Computed values

Task: estimate the DFT-r2SCAN result for ZrCrAl$_{6}$ (#123).
Answer: mean combined spin moment of each Cr atom and the polarization it induces 2.4 Bohr magnetons

Task: estimate the DFT-r2SCAN result for Sc$_{6}$Zn$_{5}$Si (#65).
Answer: calculated energy band gap 0.00 eV

Task: estimate the DFT-r2SCAN result for Hf3ZrN3 (I-43m).
Answer: number of interstitial electrons per formula unit 0.03

Q: What does DFT-r2SCAN give for NaBaFe$_{4}$As$_{4}$ (#65)?
A: The Fermi-level density of states is 0.44 per eV per atom.

Task: estimate the r2SCAN+rVV10 result for PtAsS$_{4}$ (#12).
Answer: unscreened free-carrier plasma energy ħω_p 1.94 eV, lowest bare plasma energy over all polarisations 0.94 eV, first (lowest) plasmon energy 21.22 eV, interband absorption edge 0.61 eV, solar-weighted absorptance of an optically thick sample 64 % and daylight transmittance of a 10 nm film 47 %

Task: estimate the r2SCAN+rVV10 result for C8H8O14P2Sn4 (P21/c).
Answer: net magnetic moment μ 0.00 Bohr magnetons per atom

Task: estimate the r2SCAN + SOC result for Ag2TiTe3O12 (C2/m).
Answer: spin splitting ΔE$_{VB}$ 0.00 meV, valence-band spin-splitting coefficient α 0.00 eV Å, conduction band spin-splitting energy 0.00 meV and conduction-band spin-splitting coefficient α 0.00 eV Å

Q: What does DFT-r2SCAN give for MgTi$_{5}$Rh$_{6}$ (#71)?
A: The ρλ product along the least favorable axis is 15.8 ×10⁻¹⁶ Ω m².